Calculated properties

Within r²SCAN, substitutional Mo on the Si site at the Si-terminated CoSi2(111)/Ru(0001) coincidence interface (most compressed Si site substituted, 0.86 nm² of interface per solute atom, supercell of 7:13 surface unit cells, rotated 5.2°, strain on Ru 2% and 2%) (remark: not checked against measurements; an idealized interface, with no sites tried inside the Ru) is found to have a segregation energy E_seg (zero: solute substituting in bulk CoSi2, negative: bound) of 1.27 eV.